Simulation summary

[HSE06] Ba1 Ga4 O8 Sr1 in P1, constrained to the BaSrAl4O8 lattice: computed band gap = 5.0 eV
[HSE03] Ag2 Cu1 Sb1 Te4 in I-42m: computed band gap = 0.0 eV
[optB88-vdW] In3 Mg2 in R-3m, -4.5% (11-20) biaxial strain: computed band gap = 0.0 eV
[HISS] Ta3TiO8 in I-42m (remark: doubtful): computed band gap = 1.8 eV